Computed values

crystal  symmetry  functional  remark  ΔH_mix relative to HgSe (P3221) and ZnSe (P3221) [meV atom⁻¹]
ZnHg2Se3  P1  r²SCAN+D3(BJ)  doubtful: the cell and its end members may not have kept one structure  23.70